DFT results

transition-state theory on RPBE with PBEsol's prefactor predicts that a single ruthenium adatom at an A-type step, with its square microfacet, on Rh(111) (remark: the same calculation in r2SCAN+rVV10 missed its lab check on barriers; functionals disagree on its spin) has a rate constant k(25 °C) per path for descent of the step by hopping of 160 s⁻¹, a rate constant k(100 °C) per path for descent of the step by hopping of 20000 s⁻¹, a rate constant k(250 °C) per path for descent of the step by hopping of 4.6e+06 s⁻¹ and a rate constant k(400 °C) per path for descent of the step by hopping of 9.5e+07 s⁻¹.

transition-state theory on PBEsol with r2SCAN+rVV10's prefactor predicts that a single Al adatom at a B step (with a triangular microfacet), with Si in every second site of its edge, of Al(111) (remark: the same calculation in r2SCAN+rVV10 missed its lab check on barriers; the added element's arrangement is assumed; only a scale, as the barrier is under 3 kT) has a rate constant k(25 °C) per path for descent of the step by hopping of 1.2e+12 s⁻¹, a rate constant k(100 °C) per path for descent of the step by hopping of 1.4e+12 s⁻¹, a rate constant k(250 °C) per path for descent of the step by hopping of 1.7e+12 s⁻¹ and a rate constant k(400 °C) per path for descent of the step by hopping of 1.9e+12 s⁻¹.

transition-state theory on PBEsol with r2SCAN+rVV10's prefactor gives a single Mo adatom at an A step (with a square microfacet) of Ir(111) (remark: the same calculation in r2SCAN+rVV10 missed its lab check on barriers) a rate constant k(25 °C) per path for descent of the step by hopping of 3.7e-06 s⁻¹, a rate constant k(100 °C) per path for descent of the step by hopping of 0.016 s⁻¹, a rate constant k(250 °C) per path for descent of the step by hopping of 230 s⁻¹ and a rate constant k(400 °C) per path for descent of the step by hopping of 45000 s⁻¹.

transition-state theory on RPBE with PBEsol's prefactor predicts that a single Pt adatom at an A step (with a square microfacet) of Pt(111) (remark: the same calculation in r2SCAN+rVV10 missed its lab check on barriers) has a rate constant k(25 °C) per path for descent of the step by hopping of 1.8e+06 s⁻¹, a rate constant k(100 °C) per path for descent of the step by hopping of 2.9e+07 s⁻¹, a rate constant k(250 °C) per path for descent of the step by hopping of 6.8e+08 s⁻¹ and a rate constant k(400 °C) per path for descent of the step by hopping of 3.9e+09 s⁻¹.

transition-state theory on r2SCAN+rVV10 gives an isolated Cu adatom at an Ge-alloyed B-type step edge on Cu(111) (Ge in alternate edge sites) (remark: this method missed its lab check on barriers; the added element's arrangement is assumed) a rate constant k(25 °C) per path for descent of the step by hopping of 90000 s⁻¹, a rate constant k(100 °C) per path for descent of the step by hopping of 2.7e+06 s⁻¹, a rate constant k(250 °C) per path for descent of the step by hopping of 1.4e+08 s⁻¹ and a rate constant k(400 °C) per path for descent of the step by hopping of 1.2e+09 s⁻¹.

transition-state theory on r2SCAN+rVV10 with PBEsol's prefactor predicts that a homoepitaxial Ru adatom at the A step of Ru(0001) (square microfacet, Zn in every third edge site) (remark: this method missed its lab check on barriers; the adatom is metastable, as it's lower once it enters or rearranges the surface; the slab's magnetism may be an artefact; the added element's arrangement is assumed) has a rate constant k(25 °C) per path for descent of the step by hopping of 0.0065 s⁻¹, a rate constant k(100 °C) per path for descent of the step by hopping of 5.6 s⁻¹, a rate constant k(250 °C) per path for descent of the step by hopping of 12000 s⁻¹ and a rate constant k(400 °C) per path for descent of the step by hopping of 870000 s⁻¹.

transition-state theory on PBEsol with r2SCAN+rVV10's prefactor gives a Ti monomer at a close-packed step on Mo(110) (remark: the same calculation in r2SCAN+rVV10 missed its lab check on barriers) a rate constant k(25 °C) per path for descent of the step by hopping of 5.1e-10 s⁻¹, a rate constant k(100 °C) per path for descent of the step by hopping of 1.3e-05 s⁻¹, a rate constant k(250 °C) per path for descent of the step by hopping of 1.4 s⁻¹ and a rate constant k(400 °C) per path for descent of the step by hopping of 880 s⁻¹.

transition-state theory on r2SCAN+rVV10 predicts that an isolated silver adatom at an A step on Ag(111) (remark: this method missed its lab check on barriers) has a rate constant k(25 °C) per path for descent of the step by hopping of 21000 s⁻¹, a rate constant k(100 °C) per path for descent of the step by hopping of 790000 s⁻¹, a rate constant k(250 °C) per path for descent of the step by hopping of 4.9e+07 s⁻¹ and a rate constant k(400 °C) per path for descent of the step by hopping of 4.8e+08 s⁻¹.

transition-state theory on r2SCAN+rVV10 with RPBE's prefactor gives a single Ir adatom at an A step (with a square microfacet) of Co(0001) (remark: this method missed its lab check on barriers) a rate constant k(25 °C) per path for descent of the step by hopping of 7.1e-12 s⁻¹, a rate constant k(100 °C) per path for descent of the step by hopping of 3.7e-07 s⁻¹, a rate constant k(250 °C) per path for descent of the step by hopping of 0.087 s⁻¹ and a rate constant k(400 °C) per path for descent of the step by hopping of 83 s⁻¹.

transition-state theory on PBEsol with r2SCAN+rVV10's prefactor predicts that an Ir monomer at a close-packed step on W(110) (remark: the same calculation in r2SCAN+rVV10 missed its lab check on barriers) has a rate constant k(25 °C) per path for descent of the step by hopping of 3.3e-10 s⁻¹, a rate constant k(100 °C) per path for descent of the step by hopping of 7e-06 s⁻¹, a rate constant k(250 °C) per path for descent of the step by hopping of 0.59 s⁻¹ and a rate constant k(400 °C) per path for descent of the step by hopping of 320 s⁻¹.

transition-state theory on r2SCAN+rVV10 with PBEsol's prefactor predicts that a single Mo adatom at a close-packed step of Ta(110) (remark: this method missed its lab check on barriers; the program warned about an electronic state; the slab's magnetism may be an artefact) has a rate constant k(25 °C) per path for descent of the step by hopping of 8.4e-25 s⁻¹, a rate constant k(100 °C) per path for descent of the step by hopping of 1.8e-17 s⁻¹, a rate constant k(250 °C) per path for descent of the step by hopping of 4.3e-09 s⁻¹ and a rate constant k(400 °C) per path for descent of the step by hopping of 0.00019 s⁻¹.